First-principles data

amorphous InGaZnO₄ loaded with 0.9 nm⁻² HBr, starting from the bare surface, recoil ejection of Br from the surface, kick along the outward normal to the Br atom, which has 2 Br-Zn bonds to the surface and is outermost, 1.16 nm² cell at 0 K, one trajectory after a recoil of 4.507 eV by r2SCAN molecular dynamics (remark: the fragment may still share charge with the slab where its flight was stopped; a learned potential made the glass) -> magnetic moment within the Br's atomic spheres (at 16.3 fs) 0.00 μB, magnetic moment within the Br's atomic spheres (at 34.3 fs) 0.00 μB, magnetic moment within the Br's atomic spheres (at 53.8 fs) 0.00 μB, magnetic moment within the Br's atomic spheres (at 77.8 fs) 0.00 μB, magnetic moment within the Br's atomic spheres (at 107.8 fs) 0.24 μB